Simulation summary

We ran r2SCAN+rVV10 on S2 Se4 Zr3 [P3m1, trigonal] and found that its energy of formation is -1.7 eV/atom.
When Hf1 Mo1 Si6 Ti1 [P2, monoclinic] is calculated with PBEsol, the energy of formation is -0.6 eV/atom.
We ran PBEsol+D3(BJ) on Ga2Al3PSb4 [R3m] and found that its energy of formation is -0.1 eV/atom.
When Al1 Cu1 Te2 [R3m, rhombohedral] is calculated with r2SCAN, the energy of formation is -0.4 eV/atom.
When CdZnI3Br [P1] is calculated with MACE-MPA-0+D3(BJ) (machine-learned potential), the energy of formation is -0.9 eV/atom.
We ran PET-MAD-S 1.6 (machine-learned potential) on Ga4 Nb1 Zr1 [F-43m, cubic] and found that its energy of formation is -0.4 eV/atom.
We ran LDA on In1 Mg1 Y2 [Fm-3m, cubic] and found that its energy of formation is -0.4 eV/atom.
When Ta2Nb4Mo3W3 [I4/mmm] is calculated with PBEsol, the energy of formation is -0.1 eV/atom.
When Pb2MgS3 [P-3m1] is calculated with LDA, the energy of formation is -0.9 eV/atom.
When Cs1 Se2 Y1 [R3m, rhombohedral] is calculated with PET-OMat-S (machine-learned potential), the energy of formation is -1.7 eV/atom.
We ran RPA@r2SCAN on B2 W1 [R-3m, rhombohedral] and found that its energy of formation is -0.3 eV/atom.
When Al1 Au2 F6 Na1 [R-3, rhombohedral] is calculated with HSE06, the energy of formation is -2.2 eV/atom.